GGA-PBEsol predicts that a (001) superlattice of anatase TiO2 and SnO2 (1 and 1 cation planes in turn, stress-free) (remark: not checked against measurements) has an energy relative to 0.5 anatase TiO2 + 0.5 rutile SnO2 of 229.9 meV per formula unit.